Task: estimate the r²SCAN+rVV10 on rescaled rev-vdW-DF2 geometries result for interstitial C in the Mo(100) subsurface (1.3 C atoms/nm², most stable site up to 2.15 Å deep) (remark: the same calculation in rev-vdW-DF2 missed its lab check on pure metals).
Answer: absorption energy (C referenced to gas-phase CH4 − 2 H2, negative = exothermic) 1.76 eV and energy difference ΔE with respect to C at the surface adsorption site 1.86 eV

Q: What does BEEF-vdW on rescaled rev-vdW-DF2 geometries give for C at a subsurface interstitial site of the Si/Ti-terminated Ti5Si3(0001) surface (2.1 C atoms/nm², most stable site up to 2.15 Å deep) (remark: the same calculation in rev-vdW-DF2 missed its lab check on pure metals)?
A: The absorption energy (C referenced to gas-phase CH4 − 2 H2, negative = exothermic) is -1.12 eV and the energy difference ΔE with respect to C at the surface adsorption site is -2.18 eV.